Simulation summary

Calculations on Ti(N(CH3)2)3Cp adsorbed on Si-terminated C54-TiSi2(111) precovered with 8.8 Cl per nm² (1.82 nm² cell) with rev-vdW-DF2 (remark: may include a further rebuilding of the surface) yield a longest Ti-N bond length within the adsorbate of 1.97 Å, a longest C-N bond length within the adsorbate of 1.46 Å, a longest Ti-C bond length within the adsorbate of 2.42 Å and a longest C-C bond length within the adsorbate of 1.42 Å.